| Formula | Space group | Method | DOS near E<sub>F</sub> (about ±0.4 eV) [states/eV per atom] | Electron spin polarization in an energy window around E<sub>F</sub> [%] | Maximum site-projected spin moment [μB] |
|---|---|---|---|---|---|
| NbO<sub>8</sub>Ti<sub>2</sub>V | Cmm2 | SCAN | 0.258 | 92.93 | 1.700 |